DFT results

orthorhombic Mg₃STe₂ (space group Imm2)
functional: DFT (LDA)
directional harmonic mean hole mass ⟨1/mh*⟩⁻¹: 0.687 m_e

Mg2Pb5S5Se2 (space group Cm)
functional: TASK
directional harmonic mean hole mass ⟨1/mh*⟩⁻¹: 0.297 m_e
median photon energy of the optical transitions: 4.625 eV

triclinic C₁₀H₁₂N₄O₅Se (space group P1)
functional: TASK
remark: doubtful
directional harmonic mean hole mass ⟨1/mh*⟩⁻¹: 4.951 m_e

In2CS (space group I-42d), +4.5% uniaxial strain along [110], other dimensions held
functional: GLLB-SC
directional harmonic mean hole mass ⟨1/mh*⟩⁻¹: 0.191 m_e

2H-ScCuO₂, +0.75% strain applied along the [0001] axis
functional: GLLB-SC
remark: doubtful
directional harmonic mean hole mass ⟨1/mh*⟩⁻¹: 5.127 m_e

tetragonal MnCl₂ (space group P4/nbm)
functional: DFT-r2SCAN
remark: doubtful
directional harmonic mean hole mass ⟨1/mh*⟩⁻¹: 3.061 m_e

monoclinic C₃H₈ClNO₄ (space group P2₁/c), pressurized to 4 GPa
functional: rVV10
remark: doubtful
directional harmonic mean hole mass ⟨1/mh*⟩⁻¹: 4.078 m_e

Sr2LuBiO6 (space group C2/m)
functional: WC
remark: doubtful
directional harmonic mean hole mass ⟨1/mh*⟩⁻¹: 1.427 m_e

rhombohedral CsCrSe₂ (space group R-3m)
functional: WC
directional harmonic mean hole mass ⟨1/mh*⟩⁻¹: 1.219 m_e
G_VRH: 28.49 GPa
Young's modulus (Voigt–Reuss–Hill average): 71.57 GPa
elastic modulus C11: 89.26 GPa
elastic modulus C12: 25.22 GPa
elastic modulus C13: 29.85 GPa

SiS2-type BeI₂
functional: rev-vdW-DF2
remark: doubtful
directional harmonic mean hole mass ⟨1/mh*⟩⁻¹: 0.710 m_e

tetragonal Ta₂Pt₂AlIn (space group P-4m2)
functional: MS1
remark: doubtful
directional harmonic mean hole mass ⟨1/mh*⟩⁻¹: 0.243 m_e

Mg2CdZnO4 (space group Pm)
functional: DFT-r2SCAN
remark: doubtful
directional harmonic mean hole mass ⟨1/mh*⟩⁻¹: 1.231 m_e